DFT results

PBEsol on HSE06 geometries run on orthorhombic Hf0.5Zr0.5O2(100) on amorphous Al2O3, model's only Zr atom bonded to six O in the orthorhombic Hf0.5Zr0.5O2 in a stack (remark: atoms' shifts narrowly missed their lab check; one small model of the interface; the alloy is an ordered stand-in) finished: initial-state Zr 3d binding-energy shift (relative to the mean line inside the orthorhombic Hf0.5Zr0.5O2) = -0.37 eV